Task: estimate the r2SCAN result for AgPd2Ca2 in Immm (r²SCAN geometry, a < b < c setting).
Answer: ballistic conductance per unit area across the (111) plane 0.456 ×10¹⁵ S/m²

Task: estimate the HSE06 result for Ga3Nb5 in I4/mcm (relaxed using the r2SCAN functional).
Answer: ballistic conductance per unit area across the (001) plane 0.428 ×10¹⁵ S/m², ballistic conductance per unit area across the (100) plane 0.243 ×10¹⁵ S/m², ballistic conductance per unit area across the (110) plane 0.246 ×10¹⁵ S/m², ballistic conductance per unit area across the (101) plane 0.414 ×10¹⁵ S/m² and ballistic conductance per unit area across the (111) plane 0.400 ×10¹⁵ S/m²

Task: estimate the r2SCAN + SOC result for MnP-type palladium monosilicide (structure optimized with r2SCAN, axes chosen so that c > a > b).
Answer: ballistic conductance per unit area across the (111) plane 0.546 ×10¹⁵ S/m²

Task: estimate the r2SCAN + SOC result for InRhCa in Pnma (structure optimized with r2SCAN, axes chosen so that c > a > b).
Answer: ballistic conductance per unit area across the (111) plane 0.517 ×10¹⁵ S/m²